GGA-PBEsol predicts that LaLuY2O6 (lanthanum lutetium yttrium oxide) (Cm, No. 8) (remark: doubtful: the cell and its end members may not have kept one structure) has an energy of mixing ΔE_mix (reference states: LaYO3 and LuYO3, both in space group C2/m) of 7.200 meV per atom.